According to LAK on r2SCAN geometries, an O atom (neighbours Zn at 1.93 Å (which has 3 O), In at 2.09 Å (4 O), In at 2.09 Å (5 O); 2.86 Å from the defect) at an O vacancy holding one H (charge +1; as H on metal; the missing O was bonded to 2 In, 1 Ga and 1 Zn; nearest metals Zn at 2.1 Å, Ga at 2.2 Å, In at 2.6 Å, In at 2.7 Å and Ga at 3.3 Å) in a-InGaZnO₄ at a low density of 4.75 g/cm³ (remark: such values missed their lab check; a learned potential made the glass) has a ¹⁷O quadrupolar coupling constant C_Q of 5.55 MHz and an asymmetry parameter η of the electric field gradient tensor of 0.35.